Simulation summary

1. low-density amorphous InGaZnO4 (4.75 g/cm³), Ga atom (neighbours O at 1.82, 1.83 and 1.89 Å; H at 1.59 Å; nearest metal In at 3.19 Å; 1.59 Å from the defect) at an O vacancy holding one H (charge +1; as H on metal; the missing O was bonded to 2 In and 1 Ga; nearest metals Ga at 1.8 Å, In at 2.3 Å, In at 2.4 Å, Ga at 3.3 Å and Zn at 3.4 Å): r2SCAN ΔSCF (remark: not checked against measurements; a learned potential made the glass; without the cell's charged background, about 0.2 eV higher per unit of positive charge) Ga 2p BE shift vs. mean Ga BE of the defect-free film 0.14 eV
2. amorphous SiBCN with 8% H (modelled as Si28B24N54C8H10), reaction B-N + H2 → B-H + H-N of one molecule with one B-N bond, at one 1.49 Å bond picked as typical, with the attacked B bonded to 2 N and 1 C, and the leaving N to 1 B and 2 Si at angles of 104° and 129° to the bond: r2SCAN on r2SCAN+rVV10 geometries (remark: barely checked against measurements; the glass is a bond-switching model; other bonds change too; this glass's gap and easiest reactions may be those of defects; probably about 0.2 eV too low, to judge by coupled cluster on molecules) E(TS) − E(free molecule) − E(empty glass) 1.86 eV, E_act with respect to the molecule's most favorable state next to the bond 1.91 eV
3. interstitial C at the asymmetric 53° grain boundary (12 -10 -2 3)/(-4 -6 10 13) in hcp Ru, site at rank 10 of 123 in descending stability according to a machine-learned interatomic potential, solute atoms per area 0.77 nm⁻²: r2SCAN meta-GGA (remark: it moved off that site as it relaxed) shortest C–Ru interatomic distance 2.05 angstrom, Bader charge on the carbon solute -0.85 e, atomic volume of the C solute (Voronoi) 10.0 Å^3
4. Ti(NH)Br* dissociation to Ti(NH)* + Br* on the TiN(100) surface exposing both N and Ti: r2SCAN+rVV10//rev-vdW-DF2 (remark: this method puts whole depositions too far uphill) energy change of the surface reaction, each species adsorbed on its own 1.51 eV